Simulation summary

compound; symmetry; system; method; remark; result; experiment
Ga6P5As; P3m1; -; PBEsol; -; volume 20.5 Å³ per atom; -
MoS2; -; sheet, +2% uniaxial strain along a shortest lattice vector; r2SCAN; -; E_vac − E_CBM 4.48 eV; -
trigonal PbSiGe2; P3m1; -3% biaxial strain in the (11-20) plane; MACE-MPA-0 (machine-learned potential); -; volume 25.8 Å³ per atom; -
monoclinic GeSi2O6; C2; +0.8% uniaxial strain along [100]; rSCAN; -; calculated energy gap 5.34 eV; -
orthorhombic lithium silver antimonide (Li2AgSb); Cmcm; -; PBE; doubtful: the gap is so narrow that the bands may be inverted; average electron effective mass 0.19 m₀; -
tetragonal Au2ClBr; I4_1md; -3.6% biaxial strain in the (001) plane; PBEsol; -; calculated energy gap 2.03 eV; -
HgZn3S3Se; P3m1; +3% uniaxial strain along [1-100], other dimensions held; optB88-vdW; -; hole effective mass m_h* harmonically averaged over directions 0.350 m₀; -
ZnCl2; -; sheet, +1% biaxial strain in its plane; revPBE+D3(BJ); -; lowest Γ-point phonon frequency excluding acoustic modes (imaginary reported as negative) 117.8 cm^-1; -
hexagonal PbHfSi3O9; P-6c2; -; r2SCAN; -; E_f -3.02 eV/atom; -
delta-Ni2Al3; -; -; PBEsol; -; "calculated density 4.880 g cm⁻³; mean NN distance 2.420 Å; lattice constant a 3.998 Å; unit-cell edge length c 4.874 Å; average distance from the Ni site to its 11 nearest neighbors 2.528 Å"; density = 4.787 g/cm³ (X-ray), a = 4.036, c = 4.9 Å (Ni2Al3 type)
monoclinic hafnium titanium oxide (HfTi2O6); C2; -; PBEsol; -; E_f -3.12 eV/atom; -
cubic hafnium titanium nitride (HfTi3N4); Pm-3m; -; PBEsol; -; "lattice constant a 4.297 Å; calculated density 7.916 g cm⁻³; mean NN distance 2.148 Å"; -